When Rb2SrZn2SeS3 in Cm is calculated with DFT (LDA) (remark: doubtful: it includes the strain energy of another functional's geometry), the ΔE_mix vs. C2/m Rb2SrZn2S4 and C2/m Rb2SrZn2Se4 is -1.430 meV per atom.
When Rb2SrZn2Se2S2 in Cm is calculated with DFT-r2SCAN, the ΔE_mix vs. C2/m Rb2SrZn2S4 and C2/m Rb2SrZn2Se4 is 4.768 meV per atom.